DFT results

At the SevenNet-l3i5 (machine-learned potential) level, Ba2ZrNbO6 [P4/mmm] shows a V/N of 14.9 A^3/atom.
According to PET-OMAD-S (machine-learned potential), Ga2Al2P3As [Cm] (under uniaxial strain of +1.5% in the [001] direction) has a V/N of 21.0 A^3/atom.